Ca4Mg7Zn (Amm2), -1% biaxial strain in the (001) plane; MACE-MPA-0 (machine-learned potential); average volume per atom 27 A^3/atom
Al2Co9Ni (P-3m1, no. 164), at 2.5 GPa; EAM (force field); average volume per atom 12 A^3/atom
NbMoAl4 (F222), at 15 GPa; PBE; average volume per atom 15 A^3/atom
AsMnPt (F-43m, no. 216); PET-OMat-S (machine-learned potential); average volume per atom 18 A^3/atom